Calculated properties

DFT (PBEsol) gives MoP (space group P63/mmc, hexagonal) a density of states within about 0.4 eV of the Fermi level of 0.427 states/eV per atom.

DFT (PBEsol) predicts that AuAg2CuIn12 (space group Pmm2, orthorhombic) (under 0.5 GPa pressure) has a density of states within about 0.4 eV of the Fermi level of 0.347 states/eV per atom.

DFT-LDA predicts that NbPt2Ti3 (space group Pmc21, orthorhombic) has a density of states within about 0.4 eV of the Fermi level of 0.873 states/eV per atom.

DFT-LDA predicts that Sn2S2SeTe (space group P3m1) (on the lattice of Mo2S2SeTe) (remark: doubtful) has a density of states within about 0.4 eV of the Fermi level of 0.497 states/eV per atom.

vdW-DF-C09 gives W2MoVS8 (space group Pmm2) (+2% uniaxial strain along [001], other dimensions held) a density of states within about 0.4 eV of the Fermi level of 0.236 states/eV per atom.

DFT (PBE) gives Ta5MoN6 (space group P-6m2, hexagonal) ((0001)-plane biaxial strain: +2.4%, cell clamped out of plane) a density of states within about 0.4 eV of the Fermi level of 0.177 states/eV per atom.

rSCAN predicts that HfTa2C3 (space group Cmmm) has a density of states within about 0.4 eV of the Fermi level of 0.262 states/eV per atom.

DFT (PBE) predicts that TaSi2CGe2 (space group P3m1, trigonal) ((0001)-plane biaxial strain: -4.5%, cell clamped out of plane) has a density of states within about 0.4 eV of the Fermi level of 0.364 states/eV per atom, an energy relative to the unstrained cell of 51.29 meV/atom and a mean in-plane stress, positive in tension of -10.66 GPa.